DFT results

Task: estimate the HSE06 hybrid DFT result for ordered PbSnSeTe$_{0.5}$S$_{0.5}$ in Cm (+1.6% [010] uniaxial strain, lateral dimensions fixed).
Answer: mean NN distance 2.912 Å, minimum first-shell distance around Te 3.043 Å and maximum first-shell Te–neighbour separation r$_{max}$ 3.359 Å

Q: What does PET-OMat-S (machine-learned potential) give for Cu2GaAlS4 in I-4?
A: The formation energy is -0.70 eV/atom.

Q: What does r2SCAN meta-GGA give for intermetallic LaTaNbAu$_2$ in I$\bar{4}$m2?
A: The calculated bandgap energy is 0.00 eV.

Task: estimate the BEEF-vdW result for YAg$_2$Si$_2$ (yttrium silver silicide) in I4/mmm.
Answer: lowest q = 0 optical phonon frequency ν$_{opt}$ (minus sign if imaginary) 86.39 1/cm

Q: What does DFT (PBEsol) give for CdCuSb$_2$ (cadmium copper antimonide) in Amm2?
A: The bulk modulus B$_0$ is 41 GPa.

Task: estimate the DFT (PBEsol) result for zirconium diselenide in I$\bar{4}$2d.
Answer: average volume per atom 31.3 A^3/atom

Task: estimate the PET-OMat-S (machine-learned potential) result for ordered MnAl$_{0.5}$In$_{1.5}$ in Fmmm.
Answer: formation energy 0.07 eV/atom

Q: What does r2SCAN meta-GGA give for In₄AlBi₂Sb₃ in P1, triclinic?
A: The formation energy is -0.17 eV/atom.

Q: What does r2SCAN meta-GGA give for intermetallic TiNiPt$_3$ in Cm?
A: The mean density of states in a window of roughly ±0.4 eV centred on E$_F$ is 1.142 states/eV per atom, the highest Γ-point phonon frequency of the simulation cell is 219.3 1/cm and the ΔE$_{mix}$ vs. I4/m TiNi$_4$ and I4/m TiPt$_4$ is -45.99 meV/atom.

Q: What does HSEsol give for LiCuGa$_2$SeS$_3$ in P1?
A: The CBM effective mass is 0.22 m_0.

Task: estimate the HSE06 hybrid DFT result for intermetallic Ti$_2$RuZn in P4/mmm.
Answer: calculated bandgap energy 0.00 eV

Task: estimate the DFT (PBEsol) result for half-Heusler TiCoAs in F$\bar{4}$3m (remark: doubtful).
Answer: harmonic average of the effective mass of holes over crystal directions 1.349 m_0

Task: estimate the MACE-MPA-0 (machine-learned potential) result for Sr$_2$ZnO$_3$ (strontium zinc oxide) in Immm.
Answer: formation energy -2.27 eV/atom

Q: What does HSE06 hybrid DFT give for ordered Ta$_{0.5}$Nb$_{0.5}$As$_{0.5}$Sb$_{0.5}$ in Pmm2?
A: The average volume per atom is 19.0 A^3/atom.

Task: estimate the r2SCAN meta-GGA result for YIrSi$_3$ (yttrium iridium silicide) in I4mm.
Answer: lowest q = 0 optical phonon frequency ν$_{opt}$ (minus sign if imaginary) 111.0 1/cm

Q: What does PET-OMat-S (machine-learned potential) give for ordered Sn$_{0.875}$Si$_{0.125}$ in R3m?
A: The average volume per atom is 34.6 A^3/atom.